First-principles data

the study of a defect (r2SCAN+rVV10, against HSE06's band edges) predicts that Sb on Te's site in Na2HgSiTe4 (space group I-42m) has a ΔE_f of the defect at midgap under optimal growth conditions for its formation of 1.60 eV.